formula, space group, functional, result
Ga₂GeBi, I4̄2d, r2SCAN+rVV10, enthalpy of formation 0.07 eV atom⁻¹
La4RuIr2, C2/m, r²SCAN, R at λ = 450 nm 53 %; R at λ = 550 nm 51 %; R at λ = 633 nm 54 %; R at λ = 650 nm 54 %